Computed values

N$_2$O adsorbed on the clean Rh(111) surface, molecularly adsorbed at 1.01 per nm² / rev-vdW-DF2 (remark: at best metastable, as a reacted form is lower in r2SCAN+rVV10) / minimum N-Rh distance between adsorbate N and surface Rh 1.98 Å